Calculated properties

## Sr2Au2Bi (space group P4/mbm)
r2SCAN-L results
D(E) averaged from about 0.4 eV below to about 0.4 eV above EF: 0.526 states/eV per atom

## kotulskite (PdTe) (space group P63/mmc)
r²SCAN results
remark: doubtful
D(E) averaged from about 0.4 eV below to about 0.4 eV above EF: 0.433 states/eV per atom

## CaYPt2 (space group #225)
r²SCAN results
D(E) averaged from about 0.4 eV below to about 0.4 eV above EF: 0.410 states/eV per atom

## Pd4AuAl (space group #12)
HSE06 results
D(E) averaged from about 0.4 eV below to about 0.4 eV above EF: 0.317 states/eV per atom